DFT results

DFT-r2SCAN run on Mg2 Sb1 Sc1 in No. 123 (remark: metallic, and in good metals electrons carry most of the heat) finished: electronic thermal conductivity by Wiedemann Franz at 300 K = 40 W/(m K), bulk over shear modulus = 1.65, longitudinal sound speed = 5.00 km/s, transverse sound speed = 2.90 km/s, mean sound speed = 3.21 km/s, Debye temperature = 343 K, minimum lattice thermal conductivity = 0.77 W/(m K)
DFT-r2SCAN run on Se1 Ti3 in No. 63 (remark: metallic, and in good metals electrons carry most of the heat) finished: electronic thermal conductivity by Wiedemann Franz at 300 K = 8.4 W/(m K), bulk over shear modulus = 1.97, longitudinal sound speed = 6.33 km/s, transverse sound speed = 3.48 km/s, mean sound speed = 3.88 km/s, Debye temperature = 456 K, minimum lattice thermal conductivity = 1.2 W/(m K)
DFT-r2SCAN run on Mg3 Rh4 Zr1 in No. 123 (remark: metallic, and in good metals electrons carry most of the heat) finished: electronic thermal conductivity by Wiedemann Franz at 300 K = 120 W/(m K), bulk over shear modulus = 2.00, longitudinal sound speed = 5.53 km/s, transverse sound speed = 3.03 km/s, mean sound speed = 3.38 km/s, Debye temperature = 404 K, minimum lattice thermal conductivity = 1.0 W/(m K)
DFT-r2SCAN run on B1 Zr2 in No. 160 (remark: metallic, and in good metals electrons carry most of the heat) finished: electronic thermal conductivity by Wiedemann Franz at 300 K = 11 W/(m K), bulk over shear modulus = 2.09, longitudinal sound speed = 5.67 km/s, transverse sound speed = 3.06 km/s, mean sound speed = 3.42 km/s, Debye temperature = 395 K, minimum lattice thermal conductivity = 0.99 W/(m K)
DFT-r2SCAN run on Y4Ru3Pd in P4/mmm (remark: metallic, and in good metals electrons carry most of the heat) finished: electronic thermal conductivity by Wiedemann Franz at 300 K = 100 W/(m K), bulk over shear modulus = 2.40, longitudinal sound speed = 4.69 km/s, transverse sound speed = 2.43 km/s, mean sound speed = 2.72 km/s, Debye temperature = 298 K, minimum lattice thermal conductivity = 0.72 W/(m K)
DFT-r2SCAN run on Ta2V3W in R-3m (remark: metallic, and in good metals electrons carry most of the heat) finished: electronic thermal conductivity by Wiedemann Franz at 300 K = 55 W/(m K), bulk over shear modulus = 2.48, longitudinal sound speed = 5.33 km/s, transverse sound speed = 2.73 km/s, mean sound speed = 3.06 km/s, Debye temperature = 365 K, minimum lattice thermal conductivity = 0.97 W/(m K)
DFT-r2SCAN run on ErNiAl4 in Cmcm (remark: metallic, and in good metals electrons carry most of the heat) finished: electronic thermal conductivity by Wiedemann Franz at 300 K = 42 W/(m K), bulk over shear modulus = 1.55, longitudinal sound speed = 5.91 km/s, transverse sound speed = 3.48 km/s, mean sound speed = 3.86 km/s, Debye temperature = 448 K, minimum lattice thermal conductivity = 1.1 W/(m K)
DFT-r2SCAN run on Au3 Ni1 in No. 123 (remark: metallic, and in good metals electrons carry most of the heat) finished: electronic thermal conductivity by Wiedemann Franz at 300 K = 210 W/(m K), bulk over shear modulus = 4.92, longitudinal sound speed = 3.46 km/s, transverse sound speed = 1.39 km/s, mean sound speed = 1.57 km/s, Debye temperature = 187 K, minimum lattice thermal conductivity = 0.55 W/(m K)
DFT-r2SCAN run on As1 Ge1 Ni6 in No. 123 (remark: metallic, and in good metals electrons carry most of the heat) finished: electronic thermal conductivity by Wiedemann Franz at 300 K = 23 W/(m K), bulk over shear modulus = 2.43, longitudinal sound speed = 5.89 km/s, transverse sound speed = 3.04 km/s, mean sound speed = 3.40 km/s, Debye temperature = 454 K, minimum lattice thermal conductivity = 1.3 W/(m K)
DFT-r2SCAN run on Hf1 Mo3 Nb2 in No. 123 (remark: metallic, and in good metals electrons carry most of the heat) finished: electronic thermal conductivity by Wiedemann Franz at 300 K = 54 W/(m K), bulk over shear modulus = 3.93, longitudinal sound speed = 5.02 km/s, transverse sound speed = 2.19 km/s, mean sound speed = 2.47 km/s, Debye temperature = 286 K, minimum lattice thermal conductivity = 0.79 W/(m K)
DFT-r2SCAN run on Ba2 In1 Sn3 in No. 8 (remark: metallic, and in good metals electrons carry most of the heat) finished: electronic thermal conductivity by Wiedemann Franz at 300 K (PBEsol) = 5.6 W/(m K), bulk over shear modulus = 1.54, longitudinal sound speed = 3.39 km/s, transverse sound speed = 2.00 km/s, mean sound speed = 2.21 km/s, Debye temperature = 200 K, minimum lattice thermal conductivity = 0.38 W/(m K)
DFT-r2SCAN run on Ir1 Mo1 Rh1 V1 in No. 47 (remark: metallic, and in good metals electrons carry most of the heat) finished: electronic thermal conductivity by Wiedemann Franz at 300 K = 51 W/(m K), bulk over shear modulus = 2.08, longitudinal sound speed = 6.07 km/s, transverse sound speed = 3.29 km/s, mean sound speed = 3.67 km/s, Debye temperature = 452 K, minimum lattice thermal conductivity = 1.2 W/(m K)
DFT-r2SCAN run on S1 Zr2 in No. 58 (remark: metallic, and in good metals electrons carry most of the heat) finished: electronic thermal conductivity by Wiedemann Franz at 300 K (PBEsol) = 6.1 W/(m K), bulk over shear modulus = 1.94, longitudinal sound speed = 6.01 km/s, transverse sound speed = 3.32 km/s, mean sound speed = 3.70 km/s, Debye temperature = 415 K, minimum lattice thermal conductivity = 1.0 W/(m K)
r²SCAN+rVV10 run on SmGaSb2 in C2221 (remark: metallic, and in good metals electrons carry most of the heat) finished: electronic thermal conductivity by Wiedemann Franz at 300 K (r2SCAN) = 18 W/(m K), bulk over shear modulus = 1.71, longitudinal sound speed = 4.06 km/s, transverse sound speed = 2.33 km/s, mean sound speed = 2.58 km/s, Debye temperature = 260 K, minimum lattice thermal conductivity = 0.55 W/(m K)
r²SCAN+rVV10 run on Bi1 Pd5 Se2 in No. 139 (remark: metallic, and in good metals electrons carry most of the heat) finished: electronic thermal conductivity by Wiedemann Franz at 300 K (r2SCAN) = 18 W/(m K), bulk over shear modulus = 2.51, longitudinal sound speed = 2.75 km/s, transverse sound speed = 1.40 km/s, mean sound speed = 1.57 km/s, Debye temperature = 176 K, minimum lattice thermal conductivity = 0.44 W/(m K)
DFT-r2SCAN run on Au1 Sn1 in No. 62 (remark: metallic, and in good metals electrons carry most of the heat) finished: electronic thermal conductivity by Wiedemann Franz at 300 K = 48 W/(m K), bulk over shear modulus = 3.85, longitudinal sound speed = 3.00 km/s, transverse sound speed = 1.32 km/s, mean sound speed = 1.49 km/s, Debye temperature = 158 K, minimum lattice thermal conductivity = 0.40 W/(m K)